Simulation summary

[r²SCAN+rVV10 with HSE06 band edges] Pnma SrHfO3(001) on Fd-3m ZnAl2O4(110): valence band lineup (SrHfO₃ measured from ZnAl₂O₄) = -0.147 eV, conduction band lineup (SrHfO₃ measured from ZnAl₂O₄) = -0.444 eV
[r²SCAN+rVV10 with HSE06 band edges] R-3 Ba2BiSbO6(0001) on P63/mmc WS2(0001): valence band lineup (Ba₂BiSbO₆ measured from WS₂) = 1.13 eV, conduction band lineup (Ba₂BiSbO₆ measured from WS₂) = 2.33 eV